* otherwise H-covered Si(001)-2×1 with unrebonded SB steps, reaction PH2* + H* → PH* + H2(g) (elimination from an adsorbed fragment; the group's H leaves with the other site's H, and its P atom bonds to that site) at two neighbouring atoms of a step's edge (Si-PH2 and Si-H), 4.73 nm² cell: transition-state theory on r2SCAN+rVV10 (remark: not checked against measurements) common logarithm of the reaction rate constant over the barrier (s⁻¹) at T = 400 °C -3.0, common logarithm of the reaction rate constant over the barrier (s⁻¹) at T = 600 °C 0.9, common logarithm of the reaction rate constant over the barrier (s⁻¹) at T = 800 °C 3.4, common logarithm of the reaction rate constant over the barrier (s⁻¹) at T = 1000 °C 5.0
* clean rutile SnO₂(110) surface, ligand transfer O* + SOCl2 → O-SOCl* + Cl*, which hands Cl to a top Sn atom (originally bonded to 5 O), A = 1.29 nm² per surface cell: transition-state theory on HSE06-D3(BJ)//r2SCAN+rVV10 (remark: not checked against measurements; a barrierless path may exist; a lower path may exist; sensitive to the slab's thickness) log10(k/s⁻¹) from the adsorbed state at 150 °C 11.3, log10(k/s⁻¹) from the adsorbed state at 250 °C 11.5, log10(k/s⁻¹) from the adsorbed state at 350 °C 11.6